Compound	Case	Functional	Remark	Result
bare a-InGaZnO4 surface	Cl atom (bonded to Ta; Cl-Ta 2.26 Å; one of 2 alike) of intact adsorbed TaCl5, adsorbed at an areal density of 0.86/nm²	r2SCAN ΔSCF on r2SCAN+rVV10 geometries	its lab check passed, but had no case like this; one small patch, and a learned potential made the glass; partly dissociated, with a bond stretched by over 18%; a bond of the surface opens	Cl 2p3/2 binding energy (referenced to the vacuum level of the adsorbate-free surface, calibrated to one measured line) 205.31 eV
Si(001)-(2×1)-H surface with the in-plane lattice strained −3.0% from its unstrained value	neutral C atom on Si's site, surface supercell of 2.22 nm²	HSE06-D3(BJ)//r2SCAN+rVV10	r2SCAN+rVV10 missed its lab check	E(top layer) − E(layer 9) -0.82 eV; segregation energy from layer 9 to layer 2, negative if favorable -0.57 eV; E_seg(9→3), inter-row site, negative = favourable 0.31 eV; E_seg(9→3), site below a dimer row, negative = favourable -0.58 eV; segregation energy from the ninth to the fourth atomic layer (between the dimer rows), negative if favourable 0.24 eV; fourth-layer segregation energy under a dimer row, referenced to the ninth layer, negative if favourable -0.44 eV